DFT results

Formula & Symmetry & System & Functional & Remark & Result \\
\hline
Ni₂MnS₃ & Imm2 & - & Meep, on r²SCAN & - & wire-grid extinction ratio at 193 nm 30.2 dB; wire-grid transmittance at 193 nm 30 % \\
Sr₃Sn₄S₅ & R-3m & start: r²SCAN & GW (G0W0 from r²SCAN) & - & calculated band gap 0.79 eV \\
Li₂Ca₂N & R-3m & - & r²SCAN+rVV10 & - & density 1.50 g/cm³; energy above competing phases 35 meV/atom; cohesive energy 3.02 eV/atom; states at Fermi level 0.37 per eV per atom \\
Nb₃Re & Pm-3n & - & r²SCAN, intrinsic part, bands filled at 300 K & - & spin Hall conductivity in r2SCAN -312 ħ/e S/cm; spin Hall conductivity in r2SCAN with the spin along its own flow 0 ħ/e S/cm \\
Te7Se2 & P2/c & - & r²SCAN & - & volume 37.0 Å³/atom \\
Ni3Sc12N12H2 & Immm & - & r²SCAN & - & net magnetic moment 0.00 μB/atom \\
nickel(II) dichromate (NiCr₂O₇) & Cmcm & - & r²SCAN+U & the magnetic order is undecided & largest atomic moment 1.68 μB; magnetisation 0.15 T; lead of parallel spins over the best other order 0.0 meV per magnetic atom \\
YRhTe & F-43m & temperature: 300 & derived from AMSET without the carriers' screening of phonons (r²SCAN's bands fitted to HSE06's, with spin-orbit coupling), and from the phonons' Boltzmann equation (r²SCAN+rVV10) & - & peak figure of merit with holes at 600 K for the lattice scaled from 300 K 0.35 \\
CdAl22SiSb24 & P-42m & - & r²SCAN+rVV10 & - & shear modulus 26 GPa; Young's modulus 68 GPa \\
Sn₄O₂IBrF₂ & Pmna & - & MS2 & - & formation energy -1.40 eV/atom \\
YScNbN₃ & P3m1 & - & r²SCAN & - & net magnetic moment 0.00 μB/atom \\
Cu26OTe20 & Pm & - & r²SCAN & - & volume 20.7 Å³/atom \\
In7Se2S7 & C2/m & - & r²SCAN+rVV10 & - & net magnetic moment 0.00 μB/atom \\
Mg₂Zr₂B₂TeO₁₂ & P2 & temperature: 300 & Boltzmann equation in PET-MAD, on a structure that the potential relaxed and DFT didn't & - & share of the lattice thermal conductivity that is tunnelling between modes at 300 K by the Boltzmann equation in a learned potential 5.21 %; share of the heat-carrying phonons' scattering that is by four-phonon collisions at 300 K by the Boltzmann equation in a learned potential 2.2 %; free path beyond which half of the heat is carried at 300 K by the Boltzmann equation in a learned potential 32.5 nm; lattice thermal conductivity along a at 300 K by the Boltzmann equation in a learned potential 8.14 W/(m K); lattice thermal conductivity along b at 300 K by the Boltzmann equation in a learned potential 4.80 W/(m K); lattice thermal conductivity along c at 300 K by the Boltzmann equation in a learned potential 8.33 W/(m K) \\
ZnGa₂ON₂ & P3m1 & - & r²SCAN & - & bulk modulus 181 GPa \\
dimorphite (tetraarsenic trisulfide) & - & - & r²SCAN+rVV10 & - & formation energy -0.12 eV/atom \\